First-principles data

Au3Sn2 (space group P-3m1)
functional: DFT-r2SCAN
spectral width of the hyperbolic regime: 0.00 eV
mean imaginary part of the interband dielectric function from 800 to 2500 nm: 48

Ba3Sr3InGa2 (space group P-62m)
functional: DFT-r2SCAN
Bader volume averaged over Ba sites: 35.9 Å^3
Bader volume averaged over Sr sites: 26.1 Å^3
Bader volume averaged over In sites: 68.0 Å^3
Bader volume averaged over Ga sites: 55.6 Å^3

Y2Ag3ZnAl4 (space group P-4m2)
functional: DFT-r2SCAN
intensity reflection coefficient at 450 nm: 49 %
intensity reflection coefficient at 550 nm: 42 %
intensity reflection coefficient at 633 nm: 42 %
intensity reflection coefficient at 650 nm: 45 %

Mg2Ga2S5 (space group P-3m1)
functional: r2SCAN+rVV10
elastic constant C11: 122 GPa
elastic constant C12: 42.7 GPa
elastic constant C13: 16.4 GPa
elastic constant C33: 61.1 GPa
elastic constant C44: 16.5 GPa
elastic constant C14: 1.9 GPa

RbLuZnS3 (space group Cmcm)
functional: r2SCAN+rVV10
magnitude of the Lu quadrupole coupling constant: 820 MHz
highest ν_NQR(Lu): 174 MHz
EFG Vzz (Zn): -4.39 ×10²¹ V/m²
zinc electric field gradient (EFG) asymmetry parameter: 0.15
magnitude of the Zn quadrupole coupling constant: 13.0 MHz
highest ν_NQR(Zn): 3.87 MHz

ZrTi2Ni4Sb4 (space group I-42m)
functional: DFT-r2SCAN
magnitude of the Ti quadrupole coupling constant: 1.34 MHz
highest ν_NQR(Ti): 0.286 MHz
EFG Vzz (Ni): -3.21 ×10²¹ V/m²
nickel electric field gradient (EFG) asymmetry parameter: 0.58
magnitude of the Ni quadrupole coupling constant: 12.6 MHz
highest ν_NQR(Ni): 6.62 MHz

Nb2AlSb3 (space group P-4m2)
functional: DFT-r2SCAN
shear elastic modulus: 85.1 GPa
E: 207 GPa
Poisson's ratio: 0.22
D_calc: 7.81 g/cc
bulk modulus: 122 GPa
universal elastic anisotropy (AU): 0.19

LaRhAuAl2 (space group P4/nmm)
functional: DFT-r2SCAN
volume per atom: 19.8 Å3/atom

CuAg5Zn2 (space group Amm2)
functional: DFT-r2SCAN
Cu 3d orbital occupancy per atom: 9.8
barycentre of the filled part of the Cu 3d band referenced to the Fermi energy: -2.63 eV
Ag 4d orbital occupancy per atom: 9.9
barycentre of the filled part of the Ag 4d band referenced to the Fermi energy: -5.13 eV
Zn 3d orbital occupancy per atom: 10
barycentre of the filled part of the Zn 3d band referenced to the Fermi energy: -7.70 eV

ZnTiO3 (space group P-1)
functional: r2SCAN shifted to the HSE06 gap
energy at which direct absorption first reaches 1 per micrometre: 5.09 eV
calculated onset–gap separation (E_onset − E_gap): 0.09 eV
energy at which direct absorption first reaches 10 per micrometre: 5.40 eV
α_dir(589 nm): 0.00 per μm
ideal solar cell efficiency η (thickness L = 0.5 μm, direct absorption): 0.0 %

La6Co2N (space group C2/m)
functional: r2SCAN+rVV10
remark: metallic, and in good metals electrons carry most of the heat
B/G ratio: 3.98
compressional wave velocity: 2.41 km/s
transverse sound velocity: 1.05 km/s
average speed of sound: 1.18 km/s
Debye temp.: 115 K
minimum lattice thermal conductivity κ_min: 0.27 W/(m K)

Zr2V2GeSi (space group P4mm)
functional: DFT-r2SCAN
Bader partial charge averaged over Zr sites: 1.30 e
Bader partial charge averaged over V sites: 0.54 e
Bader partial charge averaged over Ge sites: -1.81 e
Bader partial charge averaged over Si sites: -1.87 e